DFT results

* Cu3Au-type PtCu3: r²SCAN theoretical density 12.81 g/cm³, ΔE vs. competing phases -21 meV/atom, crystal binding energy relative to isolated atoms 4.50 eV/atom, Fermi-level density of states 0.39 per eV per atom
* Cu2Si9P5 (#25): r²SCAN volume per atom 19 Å³ per atom
* NaLi(BF4)2 (#81): r²SCAN+rVV10 net magnetic moment μ 0.0 Bohr magnetons per atom
* Mg(ClO2)2 (#2): HSE06, on the structure from r²SCAN+rVV10 high-frequency dielectric constant (HSE06) 2.78